{"formula": "(101)-oriented alpha-cristobalite SiO2 with a silanol number of 4.9 OH/nm2 (all single silanols)", "case": "reaction O-H* + SiH3(NMe2) → O-SiH3* + HNMe2 (first ligand exchange), 1.63 nm² supercell", "xc": "transition-state theory on HSE06-D3(BJ)//r2SCAN+rVV10", "remark": "r2SCAN+rVV10 missed its lab check on barriers", "log10 surface reaction rate constant (s⁻¹, from the adsorbed state, 300 °C)": 7.5, "log10 surface reaction rate constant (s⁻¹, from the adsorbed state, 400 °C)": 8.1}
{"formula": "Si(110) surface with all other surface sites capped by H", "case": "reaction SiH3CH3(g) → SiH2CH3* + H* (dissociative adsorption) at two bonded surface atoms (bare Si and bare Si), 1.25 nm² surface cell", "xc": "transition-state theory on rev-vdW-DF2//r2SCAN+rVV10", "remark": "r2SCAN+rVV10 missed its lab check on barriers", "log10 k_ads→TS (k in s⁻¹) at 800 °C": 10.3, "log10 k_ads→TS (k in s⁻¹) at 1000 °C": 10.6}
{"formula": "adsorbate-free Si(001)-(2×1) surface whose three outermost layers are germanium", "case": "reaction BH3(g) → BH2* + H* (dissociative adsorption) at the two atoms of one dimer (bare Ge and bare Ge), 2.36 nm² surface cell", "xc": "transition-state theory on rev-vdW-DF2//r2SCAN+rVV10", "remark": "r2SCAN+rVV10 missed its lab check on barriers", "log10 k_ads→TS (k in s⁻¹) at 400 °C": 11.8, "log10 k_ads→TS (k in s⁻¹) at 600 °C": 12.1, "log10 k_ads→TS (k in s⁻¹) at 800 °C": 12.3, "log10 k_ads→TS (k in s⁻¹) at 1000 °C": 12.5}